{"compound": "MgV3O6", "space_group": "P1", "method": "r2SCAN+U", "mass density [g/cm3]": 4.05, "energy above the convex hull of competing phases [meV atom⁻¹]": 95}
{"compound": "Be16BC7", "space_group": "R3m", "method": "r2SCAN", "mass density [g/cm3]": 2.39, "energy above the convex hull of competing phases [meV atom⁻¹]": 215, "cohesive energy (E_coh) [eV per atom]": 5.06, "electronic DOS g(EF) [per eV per atom]": 0.09}
{"compound": "In2BaO3", "space_group": "P6322", "method": "r2SCAN", "mass density [g/cm3]": 5.64, "energy above the convex hull of competing phases [meV atom⁻¹]": 85, "cohesive energy (E_coh) [eV per atom]": 4.46}
{"compound": "ScYCa4N4", "space_group": "R3m", "method": "r2SCAN", "mass density [g/cm3]": 2.88, "energy above the convex hull of competing phases [meV atom⁻¹]": 150, "cohesive energy (E_coh) [eV per atom]": 4.78, "electronic DOS g(EF) [per eV per atom]": 0.16}
{"compound": "Cu2La2O5", "space_group": "Pnma", "method": "r2SCAN+U", "mass density [g/cm3]": 5.53, "energy above the convex hull of competing phases [meV atom⁻¹]": 47}
{"compound": "ordered TaGe0.25Si1.75", "space_group": "C2", "method": "PBEsol", "mass density [g/cm3]": 9.44, "energy above the convex hull of competing phases [meV atom⁻¹]": 47, "electronic DOS g(EF) [per eV per atom]": 0.32}
{"compound": "Ag2BeSiO4", "space_group": "C2221", "method": "r2SCAN", "mass density [g/cm3]": 5.81, "energy above the convex hull of competing phases [meV atom⁻¹]": 24, "cohesive energy (E_coh) [eV per atom]": 5.12}
{"compound": "Zr7GaN8", "space_group": "Fm-3m", "method": "r2SCAN", "mass density [g/cm3]": 7.21, "energy above the convex hull of competing phases [meV atom⁻¹]": 162, "cohesive energy (E_coh) [eV per atom]": 6.69, "electronic DOS g(EF) [per eV per atom]": 0.33}
{"compound": "RhRuLaB2", "space_group": "F222", "method": "r2SCAN", "mass density [g/cm3]": 8.00, "cohesive energy (E_coh) [eV per atom]": 6.33, "electronic DOS g(EF) [per eV per atom]": 0.246}
{"compound": "Ti3Ag2La2O10", "space_group": "I4/mmm", "method": "r2SCAN", "mass density [g/cm3]": 6.24, "energy above the convex hull of competing phases [meV atom⁻¹]": 38, "cohesive energy (E_coh) [eV per atom]": 6.23}
{"compound": "WHfMgO6", "space_group": "R3", "method": "r2SCAN", "mass density [g/cm3]": 7.26, "energy above the convex hull of competing phases [meV atom⁻¹]": 102, "cohesive energy (E_coh) [eV per atom]": 6.61}
{"compound": "Co2LuSi2", "space_group": "Pbcm", "method": "r2SCAN", "mass density [g/cm3]": 8.61, "energy above the convex hull of competing phases [meV atom⁻¹]": 173, "cohesive energy (E_coh) [eV per atom]": 5.20, "electronic DOS g(EF) [per eV per atom]": 0.54}